We ran r²SCAN-D4//ωB97X-D3(BJ) on the gas-phase oxidative addition Co(CO)2(NO) + SiH2Cl2 → CoH(SiHCl2)(CO)2(NO) (remark: the same calculation in ωB97M-V missed its lab check on activation energies; spin-contaminated; part of the path wasn't followed, so the barrier may be higher) and found that its transition-state enthalpy at 298 K (relative to the separated reactants, singlet path) is -79.6 kJ/mol.